Compound  Space group  System  Functional  Result
rhombohedral Y₂Zn₁₇  R3̄m  -  GGA-PBEsol  electronic density of states near the Fermi level (within about 0.4 eV) 0.237 states/eV per atom
orthorhombic FeCoNi₆B₄  Amm2  at 4 GPa  GGA-PBEsol  electronic density of states near the Fermi level (within about 0.4 eV) 0.766 states/eV per atom; degree of spin polarisation around E_F -15.53 %; maximum spin magnetic moment on a single atom 1.583 μB
tetragonal MnAl₂  P4/mmm  spins 120° spiral  GGA-PBEsol  electronic density of states near the Fermi level (within about 0.4 eV) 0.779 states/eV per atom
orthorhombic Ru₆Cd₅P  Immm  at 5 GPa  GGA-PBEsol  electronic density of states near the Fermi level (within about 0.4 eV) 1.068 states/eV per atom; maximum spin magnetic moment on a single atom 0.000 μB
rhombohedral ordered In₂Se₀.₅S₀.₅  R3̄m  -  optB88-vdW  electronic density of states near the Fermi level (within about 0.4 eV) 0.329 states/eV per atom
rhombohedral Ag₈In₃Sn  R3m  +2% uniaxial strain along [0001]  r²SCAN  electronic density of states near the Fermi level (within about 0.4 eV) 0.334 states/eV per atom; ΔE vs. the undeformed cell 1.718 meV atom⁻¹; longitudinal stress in uniaxial tension (+) or compression (−) 1.513 GPa
Sr3V2Se7  I4/mmm  at 4.5 GPa  r²SCAN  electronic density of states near the Fermi level (within about 0.4 eV) 0.556 states/eV per atom; degree of spin polarisation around E_F 70.27 %; maximum spin magnetic moment on a single atom 1.389 μB
triclinic Os₉O₁₀  P1̄  on the lattice of Fe9O10  HSE  electronic density of states near the Fermi level (within about 0.4 eV) 0.311 states/eV per atom
cubic Au₃SbO₄  P4̄3n  -  r²SCAN  electronic density of states near the Fermi level (within about 0.4 eV) 0.490 states/eV per atom
hexagonal TiMo₂  P6₃/mmc  on the lattice of TiCr2  r²SCAN  electronic density of states near the Fermi level (within about 0.4 eV) 0.658 states/eV per atom
orthorhombic PbPd₆Bi  Cmmm  P4/mmm order  r²SCAN  electronic density of states near the Fermi level (within about 0.4 eV) 0.428 states/eV per atom
rhombohedral Lu₄Sb₂BiAs  R3m  R3m order with 20% unlike pairs  r²SCAN  electronic density of states near the Fermi level (within about 0.4 eV) 0.135 states/eV per atom; energy relative to the R3̄m ordering with 40% unlike pairs 0.068 meV atom⁻¹
rhombohedral MoWIr₆Ge₈  R3  at 8 GPa  r²SCAN  electronic density of states near the Fermi level (within about 0.4 eV) 0.449 states/eV per atom
InAlBAs3  P3m1  P3m1 order with 33% unlike pairs  GGA-PBEsol  electronic density of states near the Fermi level (within about 0.4 eV) 0.079 states/eV per atom
orthorhombic HfZrTi₂Nb₄Ge₄  Amm2  +2% uniaxial strain along [100]  r²SCAN  electronic density of states near the Fermi level (within about 0.4 eV) 0.544 states/eV per atom; ΔE vs. the undeformed cell 5.949 meV atom⁻¹; longitudinal stress in uniaxial tension (+) or compression (−) 5.290 GPa
orthorhombic SrMn₂N₃  Cmcm  -2.25% biaxial strain in the (010) plane  r²SCAN  electronic density of states near the Fermi level (within about 0.4 eV) 0.590 states/eV per atom; average in-plane normal stress (+ tensile, − compressive) -1.469 GPa